First-principles data

[LDA] Cd7STe6 (R-3m, #166): formation energy from the elements = -0.29 eV atom⁻¹
[AM05] GaKSiSeS3 (P1, #1) (remark: doubtful: it includes the strain energy of another functional's geometry): formation energy from the elements = -0.79 eV atom⁻¹
[r²SCAN] Sn3ZnSr (I4mm, #107): formation energy from the elements = -0.30 eV atom⁻¹
[PBEsol] W2InRbO8 (P-3m1, #164): formation energy from the elements = -2.09 eV atom⁻¹